DFT results

Compound; Case; Theory; Result
neutral Rb atom interacting with a neutral Ag atom in vacuum; unrestricted formalism, lowest electronic state obtained; scalar-relativistic r2SCAN; "⟨S²⟩(R = 0.7 Å) 2.01; ⟨S²⟩(R = 0.8 Å) 0.00; ⟨S²⟩(R = 0.9 Å) 0.00; ⟨S²⟩(R = 1 Å) 0.00; ⟨S²⟩(R = 1.1 Å) 0.00; ⟨S²⟩(R = 1.2 Å) 0.00"
neutral Li atom interacting with a neutral S atom in vacuum; unrestricted formalism, lowest electronic state obtained; scalar-relativistic r2SCAN; "⟨S²⟩(R = 0.6 Å) 0.76; ⟨S²⟩(R = 0.7 Å) 0.76; ⟨S²⟩(R = 0.8 Å) 0.76; ⟨S²⟩(R = 0.9 Å) 0.76; ⟨S²⟩(R = 1 Å) 0.75; ⟨S²⟩(R = 1.1 Å) 0.76"
neutral K atom interacting with a neutral Sc atom in vacuum; unrestricted formalism, lowest electronic state obtained; scalar-relativistic r2SCAN; "⟨S²⟩(R = 0.5 Å) 1.00; ⟨S²⟩(R = 0.6 Å) 2.00; ⟨S²⟩(R = 0.7 Å) 2.00; ⟨S²⟩(R = 0.8 Å) 6.00; ⟨S²⟩(R = 0.9 Å) 6.01; ⟨S²⟩(R = 1 Å) 6.01"
neutral As atom interacting with a neutral Ba atom in vacuum; unrestricted formalism, lowest electronic state obtained; scalar-relativistic r2SCAN; "⟨S²⟩(R = 0.3 Å) 0.76; ⟨S²⟩(R = 0.35 Å) 0.75; ⟨S²⟩(R = 0.4 Å) 0.75; ⟨S²⟩(R = 0.45 Å) 0.75; ⟨S²⟩(R = 0.5 Å) 3.75; ⟨S²⟩(R = 0.6 Å) 8.76"
neutral C atom interacting with a neutral Os atom in vacuum; unrestricted formalism, lowest electronic state obtained; scalar-relativistic r2SCAN; "⟨S²⟩(R = 0.5 Å) 0.00; ⟨S²⟩(R = 0.6 Å) 0.00; ⟨S²⟩(R = 0.7 Å) 0.21; ⟨S²⟩(R = 0.8 Å) 0.58; ⟨S²⟩(R = 0.9 Å) 0.00; ⟨S²⟩(R = 1 Å) 0.00"
neutral F atom interacting with a neutral Pb atom in vacuum; unrestricted formalism, lowest electronic state obtained; scalar-relativistic r2SCAN; "⟨S²⟩(R = 0.6 Å) 3.76; ⟨S²⟩(R = 0.7 Å) 0.76; ⟨S²⟩(R = 0.8 Å) 0.76; ⟨S²⟩(R = 0.9 Å) 3.76; ⟨S²⟩(R = 1 Å) 3.76; ⟨S²⟩(R = 1.1 Å) 0.76"
neutral Si atom interacting with a neutral Y atom in vacuum; unrestricted formalism, lowest electronic state obtained; scalar-relativistic r2SCAN; "⟨S²⟩(R = 0.5 Å) 3.76; ⟨S²⟩(R = 0.6 Å) 0.76; ⟨S²⟩(R = 0.7 Å) 0.76; ⟨S²⟩(R = 0.8 Å) 3.77; ⟨S²⟩(R = 0.9 Å) 3.78; ⟨S²⟩(R = 1 Å) 0.76"
neutral Si atom interacting with a neutral Mn atom in vacuum; unrestricted formalism, lowest electronic state obtained; scalar-relativistic r2SCAN; "⟨S²⟩(R = 0.45 Å) 0.76; ⟨S²⟩(R = 0.5 Å) 0.76; ⟨S²⟩(R = 0.6 Å) 0.76; ⟨S²⟩(R = 0.7 Å) 0.76; ⟨S²⟩(R = 0.8 Å) 0.76; ⟨S²⟩(R = 0.9 Å) 0.76"
neutral La atom interacting with a neutral Pt atom in vacuum; unrestricted formalism, lowest electronic state obtained; scalar-relativistic r2SCAN; "⟨S²⟩(R = 0.4 Å) 3.76; ⟨S²⟩(R = 0.45 Å) 3.76; ⟨S²⟩(R = 0.5 Å) 0.76; ⟨S²⟩(R = 0.6 Å) 3.76; ⟨S²⟩(R = 0.7 Å) 1.75; ⟨S²⟩(R = 0.8 Å) 8.76"
neutral Rh atom interacting with a neutral Re atom in vacuum; unrestricted formalism, lowest electronic state obtained; scalar-relativistic r2SCAN; "⟨S²⟩(R = 0.9 Å) 6.18; ⟨S²⟩(R = 1 Å) 6.16; ⟨S²⟩(R = 1.1 Å) 6.01; ⟨S²⟩(R = 1.2 Å) 2.01; ⟨S²⟩(R = 1.3 Å) 2.01; ⟨S²⟩(R = 1.4 Å) 2.01"
neutral Ne atom interacting with a neutral W atom in vacuum; unrestricted formalism, lowest electronic state obtained; scalar-relativistic r2SCAN; "⟨S²⟩(R = 0.6 Å) 2.01; ⟨S²⟩(R = 0.7 Å) 0.00; ⟨S²⟩(R = 0.8 Å) 0.00; ⟨S²⟩(R = 0.9 Å) 0.00; ⟨S²⟩(R = 1 Å) 0.00; ⟨S²⟩(R = 1.1 Å) 0.00"
neutral Cr atom interacting with a neutral Pt atom in vacuum; unrestricted formalism, lowest electronic state obtained; scalar-relativistic r2SCAN; "⟨S²⟩(R = 0.3 Å) 2.01; ⟨S²⟩(R = 0.35 Å) 2.01; ⟨S²⟩(R = 0.4 Å) 2.01; ⟨S²⟩(R = 0.45 Å) 2.02; ⟨S²⟩(R = 0.5 Å) 2.02; ⟨S²⟩(R = 0.6 Å) 6.01"